Computed values

ωB97M-V//ωB97X-D3(BJ) run on gaseous IrS⁺, quintet, cation of: iridium monosulfide (remark: the singlet is spin-contaminated, so the true gap may differ much) finished: electronic energy of the singlet relative to the quintet = 0.45 eV
r2SCAN meta-GGA run on amorphous 4:2:3 indium-gallium-zinc oxide, O atom (bonded to 2 Ga and 2 Zn; 3.75 Å from the defect) at an O vacancy (charge +2; the missing O was bonded to 2 In, 1 Ga and 1 Zn; nearest metals Ga at 2.0 Å, In at 2.1 Å, In at 2.5 Å, Zn at 2.6 Å and Zn at 3.2 Å) (remark: not checked against measurements; a learned potential made the glass; without the cell's charged background, about 0.2 eV higher per unit of positive charge; with the core hole its sign may differ) finished: initial-state O 1s binding-energy shift (relative to its element's mean in the defect-free film) = 0.45 eV, initial-state O 1s binding-energy shift (relative to the same atom without the defect) = 0.04 eV
r2SCAN meta-GGA run on SiGe:B (F-43m, N_B = 8.7×10²⁰ cm⁻³, 3.7% of Ge sites), periodically doped ordered alloy, neutral impurities, r2SCAN cell parameters from before doping, excluding SOC (remark: not checked against measurements) finished: Fermi level below the valence band edge (undoped host with as many holes in rigid bands) = 0.328 eV, density of states at the Fermi level (undoped host with as many holes in rigid bands) = 4.3e+21 per eV per cm³
r²SCAN on HSE06 geometries run on monoclinic HfO2, Fe substitutional on Hf (FeHf), charge 0, spin 2, about C1 symmetry, nucleus: O with 1 Fe at 2.02 Å and 2 Hf at 2.06 to 2.12 Å, 2.02 Å from the atom with the most spin (remark: the ground state is unsure; in a test radical the isotropic part was over 25% off the all-electron value) finished: isotropic ¹⁷O hyperfine coupling a = -22.0 MHz, axial ¹⁷O hyperfine coupling b (A∥ = a + 2b) = -3.96 MHz
r²SCAN+rVV10 run on otherwise H-passivated Ge(001)-2×1 surface, reaction SiH4(g) → SiH3* + H* (dissociative adsorption) at the two atoms of one dimer (bare Ge and bare Ge), surface cell area 2.56 nm² finished: length of the new Si-Ge bond in the product = 2.37 Å, length of the new H-Ge bond in the product = 1.54 Å
rev-vdW-DF2 with spin-orbit coupling run on AbA/CaC/AcA/CaC-stacked 4-layer MoS2, atomic planes listed from the bottom, A/B/C for anions and a/b/c for cations (remark: not checked against measurements) finished: share of the conduction band minimum on layer 1 from the bottom = 10 %, share of the conduction band minimum on layer 2 from the bottom = 37 %, share of the conduction band minimum on layer 3 from the bottom = 35 %, share of the conduction band minimum on layer 4 from the bottom = 18 %
GGA-PBEsol run on vacancy-compensated Y-doped Pca2₁ ZrO2, Y on 6.25% of cation sites and vacancies on 1.56% of O sites, (001) film, equibiaxial strain 0%, one SQS realization, cell contents Zr30Y2O63 (remark: not checked against measurements) finished: theoretical band gap (counting any defect levels) = 3.3 eV
PBEsol on r²SCAN geometries run on cubic GaAs (No. 216), (111) CTB, rotation twin, hole density of 10×10²⁰ /cm³ in the valence band (remark: not checked against measurements) finished: fault energy = 22.1 mJ/m²
r²SCAN+rVV10//rev-vdW-DF2 run on an adlayer of atomic Rh on Si-terminated MnP-type RhSi(011) (axes b < a < c), 1.58 nm² cell (remark: not checked against measurements; lies above a mixture of thinner and denser layers in rev-vdW-DF2) finished: mean formation energy per adsorbate (2.5 per nm², against Rh(s)) = 0.56 eV, mean formation energy per adsorbate (5.1 per nm², against Rh(s)) = 0.51 eV
r2SCAN meta-GGA run on wurtzite Al0.75Sc0.25N with Y on 16.7% of the cation sites, (0001) film at +1% biaxial strain, one quasi-random Al28Sc12Y8N48 cell, single domain (remark: not checked against measurements) finished: elastic constant C11 = 257 GPa, elastic constant C12 = 135 GPa, elastic constant C13 = 124 GPa, elastic constant C33 = 182 GPa, elastic constant C44 = 97 GPa
HSE06 hybrid DFT run on orthorhombic ordered Hf0.5Zr0.5O2 (No. 65), B substitutional on O (BO), 4j site, 2 Hf + 1 Zr neighbors, d_avg = 2.10 Å, Δμ = 0 for all elements (remark: not checked against measurements) finished: formation energy with Fermi level at valence band top (charge +3) = -3.13 eV, formation energy with Fermi level at valence band top (charge -3) = 21.94 eV
HSE06-D3(BJ)//r²SCAN+rVV10 run on OH-terminated amorphous SiO2 (4.1 OH nm⁻²), reaction SiMe(NMe2)3 → SiC7H21N3(H)* (in which the surface's O-H bond parts, with what it took from the surface in brackets; SiMe(NMe2)3 = tris(dimethylamino)(methyl)silane), 1.45 nm² surface unit cell (remark: not checked against measurements; one patch of a glass that a learned potential made; the reference surface relaxed to a lower form; the slab has a lower form) finished: reaction energy (from the separated reactants to the adsorbed products) = -1.50 eV
r2SCAN meta-GGA run on InGaZnO4 (amorphous), O atom (bonded to 2 Ga and 1 Zn; 2.95 Å from the defect) at an O vacancy (charge +2; the missing O was bonded to 2 Ga and 1 Zn; nearest metals Ga at 2.3 Å, Zn at 2.6 Å, Ga at 3.0 Å, Ga at 3.4 Å and Zn at 3.4 Å) (remark: not checked against measurements; a learned potential made the glass; without the cell's charged background, about 0.2 eV higher per unit of positive charge; with the core hole its sign may differ) finished: initial-state O 1s binding-energy shift (relative to its element's mean in the defect-free film) = 0.17 eV, initial-state O 1s binding-energy shift (relative to the same atom without the defect) = 0.10 eV
r2SCAN meta-GGA run on Y,Ta-codoped polar orthorhombic Hf0.5Zr0.5O2 (Pca2₁) with 12.5% Y and 12.5% Ta on the cation sites, zero stress, single Hf12Zr12Y4Ta4O64 SQS, single domain, axis 1 ∥ long axis, axis 3 ∥ P (fluorite reference) (remark: not checked against measurements) finished: piezoelectric constant e33 = -1.60 C/m², piezoelectric constant e31 = -2.36 C/m², piezoelectric constant e32 = -1.80 C/m², piezoelectric constant e15 = -0.37 C/m², piezoelectric constant e24 = 0.70 C/m²
CCSD(T)//ωB97X-D3(BJ) run on gas-phase dissociative electron attachment e⁻ + SiH3Ph → SiH2Ph + H⁻ (remark: not checked against measurements) finished: thermochemical threshold energy at 0 K = 3.12 eV
r²SCAN-D4//ωB97X-D3(BJ) run on gas-phase oxidative addition Rh(acac)(cod) + NH3 → RhH(acac)(NH2)(cod), acac: acetylacetonate, cod: 1,5-cyclooctadiene (remark: the same calculation in ωB97M-V missed its lab check on transition metals' reaction enthalpies; a species has a lower, rearranged form) finished: reaction enthalpy at 298 K = 100.8 kJ/mol